Calculated properties

According to r²SCAN, an O atom (bonded to 1 In and 3 Ga; 3.38 Å from the defect) at an O vacancy with one H 2.3 Å away (charge -1; as H on metal; the missing O was bonded to 1 In, 2 Ga and 1 Zn; the metals nearest to the vacant site are Ga at 1.6 Å, In at 1.7 Å, Ga at 2.5 Å, Zn at 2.6 Å and In at 3.7 Å) in amorphous In-Ga-Zn oxide (In:Ga:Zn = 1:2:1) (remark: such values missed their lab check; a learned potential made the glass; metals trap two of the electrons, and in HSE06 such forms are almost never as stable as charge +1) has an oxygen-17 quadrupolar coupling C_Q of 3.95 MHz and an asymmetry parameter η of the electric field gradient tensor of 0.57. According to LAK on r2SCAN geometries, an O atom (bonded to 1 In and 2 Ga; 3.64 Å from the defect) (the higher in coupling of 2 such) at interstitial H (charge -1; as a hydroxyl; nearest metals Ga at 2.2 Å, In at 2.6 Å, Ga at 2.8 Å, Ga at 2.8 Å and Ga at 3.1 Å) in amorphous In-Ga oxide (In:Ga = 1:5) (remark: such values missed their lab check; a learned potential made the glass; metals trap two of the electrons, and in HSE06 such forms are almost never as stable as charge +1; includes a lasting rearrangement of the glass) has an oxygen-17 quadrupolar coupling C_Q of 6.20 MHz. According to HSE06 on r2SCAN geometries, an O atom (bonded to 2 In, 1 Ga and 1 Zn; to 3 In and 1 Zn without the defect; 2.38 Å from the defect) at an O vacancy holding two H (charge +2; as one H on metal and a hydroxyl; the missing O was bonded to 2 In and 1 Ga; nearest metals Ga at 1.8 Å, In at 2.3 Å, In at 2.4 Å, Zn at 3.4 Å and Zn at 3.7 Å) in amorphous In-Ga-Zn oxide (In:Ga:Zn = 5:1:6) (remark: such values missed their lab check; a learned potential made the glass) has an oxygen-17 quadrupolar coupling C_Q of -2.90 MHz. According to HSE06 on r2SCAN geometries, an O atom (neighbours Zn at 1.90 Å (which has 2 O), Zn at 1.96 Å (4 O), Zn at 2.03 Å (5 O), Zn at 2.08 Å (4 O); 2.83 Å from the defect) at an O vacancy (charge 0; the missing O was bonded to 1 In and 2 Zn; nearest metals Zn at 1.2 Å, In at 1.8 Å, Zn at 2.5 Å, Zn at 3.3 Å and Zn at 3.3 Å) in amorphous In-Ga-Zn oxide (In:Ga:Zn = 2:1:3) (remark: such values missed their lab check; a learned potential made the glass) has an oxygen-17 quadrupolar coupling C_Q of 1.69 MHz and an asymmetry parameter η of the electric field gradient tensor of 0.46. According to r²SCAN, an O atom (bonded to 3 In and 1 Zn; 2.79 Å from the defect) at interstitial H (charge -1; as a hydroxyl; nearest metals Zn at 2.5 Å, In at 2.7 Å, In at 2.9 Å, In at 2.9 Å and In at 3.1 Å) in amorphous In-Zn oxide (In:Zn = 5:1) (remark: such values missed their lab check; a learned potential made the glass; it may ionize in a larger cell; metals trap two of the electrons, and in HSE06 such forms are almost never as stable as charge +1; includes a lasting rearrangement of the glass) has an oxygen-17 quadrupolar coupling C_Q of 3.12 MHz and an asymmetry parameter η of the electric field gradient tensor of 0.60. At the r²SCAN level, an O atom (bonded to 3 In and 1 Zn at 1.93 to 2.48 Å) in a-InGaZnO (In:Ga:Zn = 4:1:1) (defect-free, quenched sample 7) (remark: such values missed their lab check; a learned potential made the glass) shows an oxygen-17 quadrupolar coupling C_Q of 3.28 MHz and an asymmetry parameter η of the electric field gradient tensor of 0.43. At the r²SCAN level, an O atom (bonded to 2 In and 2 Ga; 3.59 Å from the defect) at interstitial H (charge -1; as H on metal; nearest metals Ga at 1.7 Å, Zn at 1.7 Å, Zn at 2.7 Å, Ga at 3.3 Å and Ga at 3.3 Å) in amorphous InGaZnO4 (remark: such values missed their lab check; a learned potential made the glass; usually not the lowest form at this charge; includes a lasting rearrangement of the glass) shows an oxygen-17 quadrupolar coupling C_Q of 2.58 MHz and an asymmetry parameter η of the electric field gradient tensor of 0.22. According to r²SCAN, an O atom (bonded to 4 Zn; 2.76 Å from the defect) at interstitial H (charge -1; as H on metal; nearest metals In at 1.8 Å, Zn at 1.9 Å, Zn at 2.1 Å, In at 2.9 Å and In at 2.9 Å) in amorphous In-Zn oxide (In:Zn = 1:2) (remark: such values missed their lab check; a learned potential made the glass; usually not the lowest form at this charge) has an oxygen-17 quadrupolar coupling C_Q of -2.10 MHz and an asymmetry parameter η of the electric field gradient tensor of 0.70. According to LAK on r2SCAN geometries, an O atom (bonded to 1 In, 1 Ga and 1 Zn; 2.52 Å from the defect) at interstitial H (charge +1; as a hydroxyl; nearest metals Ga at 2.4 Å, Zn at 2.7 Å, In at 2.7 Å, Ga at 2.8 Å and In at 3.2 Å) in a-InGaZnO (In:Ga:Zn = 3:2:1) (remark: such values missed their lab check; a learned potential made the glass) has an oxygen-17 quadrupolar coupling C_Q of 4.52 MHz. According to r²SCAN, an O atom (bonded to 2 In and 2 Ga at 1.88 to 2.58 Å) in a-InGaZnO (In:Ga:Zn = 1:4:1) (defect-free, quenched sample 7) (remark: such values missed their lab check; a learned potential made the glass) has an oxygen-17 quadrupolar coupling C_Q of 4.57 MHz and an asymmetry parameter η of the electric field gradient tensor of 0.73. At the HSE06 on r2SCAN geometries level, an O atom (bonded to 3 In and 1 Ga at 1.93 to 2.29 Å) in amorphous In-Ga-O with In:Ga = 3:1 (defect-free, quenched sample 5) (remark: such values missed their lab check; a learned potential made the glass) shows an oxygen-17 quadrupolar coupling C_Q of 1.80 MHz. At the HSE06 on r2SCAN geometries level, an O atom (bonded to 2 In and 1 Ga; 3.76 Å from the defect) at interstitial H (charge -1; as H on metal; nearest metals In at 1.9 Å, In at 1.9 Å, Ga at 2.3 Å, In at 3.2 Å and Ga at 3.3 Å) in amorphous In-Ga-O with In:Ga = 2:1 (remark: such values missed their lab check; a learned potential made the glass; usually not the lowest form at this charge) shows an oxygen-17 quadrupolar coupling C_Q of 4.38 MHz. According to HSE06 on r2SCAN geometries, an O atom (bonded to 4 In; 3.16 Å from the defect) at interstitial H (charge -1; as H on metal; nearest metals In at 1.7 Å, In at 3.1 Å, In at 3.1 Å, In at 3.2 Å and In at 3.5 Å) in amorphous In2O3 (remark: such values missed their lab check; a learned potential made the glass; usually not the lowest form at this charge; includes a lasting rearrangement of the glass) has an oxygen-17 quadrupolar coupling C_Q of -2.37 MHz. According to HSE06 on r2SCAN geometries, an O atom (bonded to 1 In and 3 Zn; 3.00 Å from the defect) at an O vacancy holding two H (charge +2; as one H on metal and a hydroxyl; the missing O was bonded to 3 In; nearest metals In at 1.9 Å, In at 2.3 Å, In at 2.7 Å, Zn at 3.3 Å and Zn at 3.4 Å) in amorphous In-Zn oxide (In:Zn = 1:1) (remark: such values missed their lab check; a learned potential made the glass; includes a lasting rearrangement of the glass) has an oxygen-17 quadrupolar coupling C_Q of -2.37 MHz. According to LAK on r2SCAN geometries, an O atom (bonded to 1 In, 1 Ga and 1 Zn; 3.23 Å from the defect) at an O vacancy (charge 0; the missing O was bonded to 1 In and 2 Zn; nearest metals Zn at 1.7 Å, Zn at 1.8 Å, In at 1.8 Å, In at 3.2 Å and Ga at 3.5 Å) in a-InGaZnO (In:Ga:Zn = 3:1:2) (remark: such values missed their lab check; a learned potential made the glass; the sign means little, as η is near 1) has an oxygen-17 quadrupolar coupling C_Q of 5.06 MHz. At the r²SCAN level, an O atom (neighbours Zn at 2.01 Å (which has 3 O), Zn at 2.02 Å (4 O), In at 2.24 Å (5 O), In at 2.28 Å (6 O); 2.65 Å from the defect) at an O vacancy with one H 2.7 Å away (charge -1; as H on metal; the missing O was bonded to 3 In and 1 Zn; the metals nearest to the vacant site are In at 1.5 Å, In at 2.1 Å, Zn at 2.2 Å, In at 2.4 Å and In at 3.7 Å) in amorphous In-Zn-O with In:Zn = 2:1 (remark: such values missed their lab check; a learned potential made the glass; it may ionize in a larger cell; metals trap two of the electrons, and in HSE06 such forms are almost never as stable as charge +1) shows an oxygen-17 quadrupolar coupling C_Q of -2.49 MHz and an asymmetry parameter η of the electric field gradient tensor of 0.71. According to HSE06 on r2SCAN geometries, an O atom (bonded to 1 In and 3 Ga at 1.88 to 2.30 Å) in amorphous In-Ga-O with In:Ga = 1:2 (defect-free, quenched sample 4) (remark: such values missed their lab check; a learned potential made the glass) has an oxygen-17 quadrupolar coupling C_Q of 2.89 MHz. At the r²SCAN level, an O atom (bonded to 2 In and 2 Zn; 3.19 Å from the defect) at an O vacancy (charge 0; the missing O was bonded to 1 In, 1 Ga and 1 Zn; nearest metals Ga at 1.7 Å, Zn at 1.9 Å, In at 2.4 Å, Zn at 3.0 Å and Zn at 3.5 Å) in amorphous In-Ga-Zn oxide (In:Ga:Zn = 4:2:3) (remark: such values missed their lab check; a learned potential made the glass) shows an oxygen-17 quadrupolar coupling C_Q of -2.52 MHz and an asymmetry parameter η of the electric field gradient tensor of 0.15. According to HSE06 on r2SCAN geometries, an O atom (bonded to 1 In and 2 Ga; 3.22 Å from the defect) at interstitial H (charge -1; as a hydroxyl; nearest metals Ga at 2.4 Å, Ga at 2.6 Å, Ga at 2.6 Å, Zn at 2.7 Å and Zn at 2.8 Å) in a-InGaZnO (In:Ga:Zn = 1:1:4) (remark: such values missed their lab check; a learned potential made the glass; it may ionize in a larger cell; metals trap two of the electrons, and in HSE06 such forms are almost never as stable as charge +1; includes a lasting rearrangement of the glass) has an oxygen-17 quadrupolar coupling C_Q of 4.99 MHz. At the LAK on r2SCAN geometries level, an O atom (bonded to 3 Ga; 3.16 Å from the defect) at an O vacancy holding one H (charge -1; as H on metal; the missing O was bonded to 2 Ga and 1 Zn; nearest metals Ga at 1.6 Å, Ga at 1.6 Å, Zn at 2.3 Å, Ga at 2.9 Å and Ga at 3.1 Å) in amorphous Ga-Zn-O with Ga:Zn = 5:1 (remark: such values missed their lab check; a learned potential made the glass; metals trap two of the electrons) shows an oxygen-17 quadrupolar coupling C_Q of 4.90 MHz. At the LAK on r2SCAN geometries level, an O atom (bonded to 2 Ga and 1 Zn; 2.89 Å from the defect) at an O vacancy holding one H (charge +1; as H on metal; the missing O was bonded to 2 Ga and 1 Zn; nearest metals Ga at 1.8 Å, Zn at 2.1 Å, Ga at 2.8 Å, Zn at 2.9 Å and Ga at 3.2 Å) in amorphous Ga-Zn-O with Ga:Zn = 1:1 (remark: such values missed their lab check; a learned potential made the glass) shows an oxygen-17 quadrupolar coupling C_Q of 4.75 MHz. At the LAK on r2SCAN geometries level, an O atom (bonded to 4 Zn; 3.11 Å from the defect) at interstitial H (charge -1; as H on metal; nearest metals Zn at 1.7 Å, Zn at 1.7 Å, Ga at 2.9 Å, Zn at 3.1 Å and Ga at 3.4 Å) in a-InGaZnO (In:Ga:Zn = 1:3:6) (remark: such values missed their lab check; a learned potential made the glass; usually not the lowest form at this charge) shows an oxygen-17 quadrupolar coupling C_Q of 2.26 MHz. At the HSE06 on r2SCAN geometries level, an O atom (bonded to 4 Zn at 1.93 to 2.04 Å) in amorphous In-Zn oxide (In:Zn = 1:5) (defect-free, quenched sample 3) (remark: such values missed their lab check; a learned potential made the glass) shows an oxygen-17 quadrupolar coupling C_Q of 1.79 MHz. According to LAK on r2SCAN geometries, an O atom (bonded to 1 In and 2 Ga; to 2 In and 2 Ga without the defect; 3.07 Å from the defect) at interstitial H (charge -1; as H on metal; nearest metals Ga at 1.5 Å, In at 2.3 Å, Ga at 3.2 Å, In at 3.3 Å and Ga at 3.3 Å) in amorphous In-Ga oxide (In:Ga = 1:1) (remark: such values missed their lab check; a learned potential made the glass; usually not the lowest form at this charge) has an oxygen-17 quadrupolar coupling C_Q of 2.97 MHz. According to r²SCAN, an O atom (neighbours Ga at 1.79 Å (which has 4 O), Zn at 1.94 Å (4 O), In at 2.23 Å (4 O); 3.48 Å from the defect) at an O vacancy holding one H (charge -1; as H on metal; the missing O was bonded to 2 In, 1 Ga and 1 Zn; nearest metals Ga at 1.8 Å, In at 2.1 Å, In at 2.2 Å, Zn at 2.2 Å and In at 3.5 Å) in amorphous In-Ga-Zn oxide (In:Ga:Zn = 5:1:3) (remark: such values missed their lab check; a learned potential made the glass; it may ionize in a larger cell; metals trap two of the electrons, and in HSE06 such forms are almost never as stable as charge +1) has an oxygen-17 quadrupolar coupling C_Q of 4.71 MHz and an asymmetry parameter η of the electric field gradient tensor of 0.70. According to HSE06 on r2SCAN geometries, an O atom (bonded to 1 In and 3 Zn; 3.55 Å from the defect) at an O vacancy (charge 0; the missing O was bonded to 2 In and 1 Zn; nearest metals Zn at 1.2 Å, In at 1.9 Å, In at 2.1 Å, Zn at 3.2 Å and Zn at 3.4 Å) in amorphous In-Zn-O with In:Zn = 1:3 (remark: such values missed their lab check; a learned potential made the glass; the sign means little, as η is near 1) has an oxygen-17 quadrupolar coupling C_Q of -2.16 MHz. According to r²SCAN, an O atom (bonded to 4 Zn at 1.93 to 2.06 Å) in amorphous Ga-Zn oxide (Ga:Zn = 2:1) (defect-free, quenched sample 7) (remark: such values missed their lab check; a learned potential made the glass) has an oxygen-17 quadrupolar coupling C_Q of 1.69 MHz and an asymmetry parameter η of the electric field gradient tensor of 0.48. At the r²SCAN level, an O atom (bonded to 2 In, 1 Ga and 1 Zn; 3.83 Å from the defect) at interstitial H (charge +1; as a hydroxyl; nearest metals Zn at 2.5 Å, In at 2.6 Å, Zn at 2.7 Å, Ga at 2.9 Å and Zn at 2.9 Å) in amorphous In-Ga-Zn oxide (In:Ga:Zn = 2:1:1) (remark: such values missed their lab check; a learned potential made the glass; includes a lasting rearrangement of the glass) shows an oxygen-17 quadrupolar coupling C_Q of -3.76 MHz and an asymmetry parameter η of the electric field gradient tensor of 0.50. According to HSE06 on r2SCAN geometries, an O atom (bonded to 1 Ga and 2 Zn; 2.88 Å from the defect) at interstitial H (charge -1; as H on metal; nearest metals Zn at 1.6 Å, Zn at 1.7 Å, Zn at 3.1 Å, Zn at 3.5 Å and Ga at 3.5 Å) in amorphous Ga-Zn oxide (Ga:Zn = 1:5) (remark: such values missed their lab check; a learned potential made the glass; usually not the lowest form at this charge; includes a lasting rearrangement of the glass) has an oxygen-17 quadrupolar coupling C_Q of 5.72 MHz.